First-principles data

r²SCAN run on Ti3N2(105) (space group Immm) finished: work function = 3.11 eV
r²SCAN run on Hf4PdCu(103) (space group P4/mmm) finished: work function = 4.04 eV
r²SCAN run on Sr3Ag2Ga9(031) (space group Immm) finished: work function = 3.37 eV
r²SCAN run on Nb2Sn(105) (space group I4/mmm) finished: work function = 4.07 eV
r²SCAN run on Fe4Co(501) (space group I4/m) finished: work function = 4.12 eV
r2SCAN+D4 run on Sb2OSe2(001) (space group P4/nmm) finished: work function = 4.44 eV
r2SCAN+rVV10 run on La5AuTe4(310) (space group I4/m) finished: work function = 2.95 eV
r2SCAN+rVV10 run on CaLa2Bi2(100) (space group P4/mbm) finished: work function = 3.12 eV
r²SCAN run on ScMnPt2(301) (space group I4/mmm) finished: work function = 3.82 eV
r²SCAN run on TiCrAs(20-21) (space group P-62m) finished: work function = 3.99 eV
r²SCAN run on MnRhGe(112) (space group Pnma) finished: work function = 4.59 eV
GGA-PBEsol run on ScNb2Al4 (space group I4/mmm), (301) surface finished: work function = 3.94 eV
r²SCAN run on Ti2NbO6(10-11) (space group P-31m) finished: work function = 4.24 eV
r²SCAN run on Ca2HgN(10-10) (space group P6_3/mmc) finished: work function = 2.30 eV
GGA-PBEsol run on La3Sn4(001) (space group Cmcm) finished: work function = 3.72 eV
r²SCAN run on Ti3Mn2Rh(10-13) (space group P-3m1) finished: work function = 4.10 eV
r²SCAN run on RuCuBe2(221) (space group P4/mmm) finished: work function = 4.52 eV
r²SCAN run on LaNiGa2(131) (space group Cmmm), spin-unpolarized finished: work function = 3.44 eV
r²SCAN run on ZrNi2B2 (space group I4/mmm), (103) surface, no spin finished: work function = 4.17 eV
r2SCAN+rVV10 run on PaZr2(021) (space group Cmcm) finished: work function = 3.71 eV
r²SCAN run on TaSi(101) (space group Cmcm) finished: work function = 4.33 eV
r2SCAN+rVV10 run on Gd2Te5(010) (space group Cmcm) finished: work function = 4.97 eV
r²SCAN run on Cr4Re(001) (space group I4/m) finished: work function = 3.99 eV
r²SCAN run on B2 IrAl(221) (space group Pm-3m) finished: work function = 4.83 eV
r²SCAN run on NdCoAsH(001) (space group P4/nmm) finished: work function = 3.74 eV
r²SCAN run on Mg6AuIn3(10-2) (space group P2_1/m) finished: work function = 3.78 eV
r²SCAN run on IrZnIn(001) (space group Pmmm) finished: work function = 4.25 eV
r2SCAN+rVV10 run on PbInTe2(11-26) (space group R-3m) finished: work function = 4.29 eV
GGA-PBEsol run on B1 CrC(100) finished: work function = 4.78 eV
r²SCAN run on DyPdAuSi2(112) (space group I-4m2) finished: work function = 4.43 eV
r²SCAN run on TiTaSi(130) (space group Fddd) finished: work function = 4.42 eV
r²SCAN run on SrAuIn2(170) (space group Cmcm) finished: work function = 3.11 eV